Calculated properties

At the r2SCAN+U level, FeGaIrO<sub>6</sub> in P-31c shows a magnetic moment of 0.00 μB per atom.

At the r2SCAN+U level, BaCo<sub>2</sub>(PO<sub>4</sub>)<sub>2</sub>·H<sub>2</sub>O in C2 shows a magnetic moment of 0.00 μB per atom.

At the r2SCAN level, β-Na<sub>2</sub>CuP<sub>2</sub>O<sub>7</sub> shows a magnetic moment of 0.00 μB per atom.

According to r2SCAN, RuIr<sub>3</sub>O<sub>8</sub> in Immm has a magnetic moment of 0.04 μB per atom.